Simulation summary

Formula & Space group & System & Theory & Average DOS within approximately ±0.4 eV of the Fermi level [states/eV per atom] \\
\hline
Sc$_4$ZrCu & P4/mmm, No. 123 & neutral N$_\text{i}$ center, supercell size: 24 atoms & DFT-r2SCAN & 1.107 \\